DFT results

SevenNet-0 (machine-learned potential) gives RhCoRu2Ni2 (Cm) a shear modulus (Hill average) of 52.46 GPa, a Young's modulus (Hill average) of 146.5 GPa, a highest zone-centre vibration of the computed cell of 251.7 cm⁻¹, an energy of mixing from RhCo3Ni2 and RhRu3Ni2 in the Amm2 structure of 7.219 meV/atom, a Poisson's ratio (Hill average) of 0.396 and a longitudinal speed of sound in a polycrystal of 5.348 km/s. r²SCAN predicts that a substitutional Hf impurity at the Ru site in B2 TiRu (Pm-3m) (1 in 16) has a lattice constant a of 3.085 Å, a mean distance from the doped site to its 8 nearest neighbours of 2.747 Å and a change in volume per atom of 1.737 %. LDA predicts that Ca2PbI6 (P-31m) has a hole mass (harmonic mean over directions) of 0.945 m_e, a shear modulus (Hill average) of 9.25 GPa, a Young's modulus (Hill average) of 23.90 GPa, an elastic constant C11 of 35.53 GPa and an elastic constant C12 of 11.79 GPa. vdW-DF2 gives the LaIrRhSnP(100) surface (P4/nmm) (4.1 Å film) a density of states within about 0.2 eV of the Fermi level of 0.607 states/eV per atom. HSE06 gives Be3HgTe2S2 (Cmm2) a theoretical band gap of 1.48 eV. r²SCAN gives Mo substituting for In (site 1 of 3) in In7Te10 (R32) (1 in 14) a lattice constant a of 15.27 Å, a lattice constant c of 19.06 Å and a change in volume per atom of -0.747 %. r2SCAN+D4 gives the Ag3Cu2(110) surface (I4/mmm) (7.9 Å film) a work function of 4.32 eV. LDA predicts that Ni substituting for Co (6-fold site) in LaCo4B (P6/mmm) (12.5% Ni) has a density of states within about 0.4 eV of the Fermi level of 1.277 states/eV per atom, a spin polarisation near the Fermi level of -37.67 %, a net spin moment of the cell of 4.539 μB and a largest spin moment on one atom of 1.444 μB. PBEsol gives the CaRhSi(100) surface (P4/nmm) (6.1 Å film) (remark: doubtful) a density of states within about 0.2 eV of the Fermi level of 0.680 states/eV per atom. MACE-MPA-0 (machine-learned potential) predicts that Ti2Ta2NbRu5 (P4/mmm) has a formation energy of -0.49 eV/atom. r2SCAN+SOC predicts that Ta2NbWC2 (P3m1) has a density of states within about 0.2 eV of the Fermi level of 0.299 states/eV per atom. r²SCAN gives neutral antisite Sb on the S sublattice in Pd3Sb2S2 (I2_13) (28-atom cell, from the pure elements) a formation energy of 0.82 eV. r²SCAN predicts that the neutral O vacancy (next to 2 Ge) in SiGe3N4O2 (P1) (30-atom cell) has a mean outward shift of the defect site's first shell of neighbours of -0.267 Å and a largest shift of a host atom of 0.303 Å. PBEsol gives a substitutional Rh impurity at the Co site in A15 V3Co (1 in 8) a density of states within about 0.4 eV of the Fermi level of 1.028 states/eV per atom. LDA gives the (11-20) surface of TiTaW (P3m1) (11.3 Å film) a work function of 4.88 eV. HSE06 predicts that a substitutional Mn impurity at the vanadium site (site 1 of 2) in V3Cr5 (Cmmm) (1 in 12) has a density of states within about 0.4 eV of the Fermi level of 0.481 states/eV per atom.